formula, symmetry, case, method, remark, result
CuGa3P2Te2, P-4m2, on the lattice of CuGa3P2Se2, DFT (PBEsol), -, calculated band gap 0.17 eV
Na3Ca3AsSb2, P-62m, -, PET-OMat-S (machine-learned potential), without LO-TO splitting, top optical phonon 223 cm-1
ZrTiPd, P4/mmm, -, SevenNet-l3i5 (machine-learned potential), -, bulk modulus 135 GPa
ZnLa2, P4/mmm, -, r2SCAN meta-GGA, -, "resistivity times mean free path, ρλ (along c) 25.54 10⁻¹⁶ Ω m²"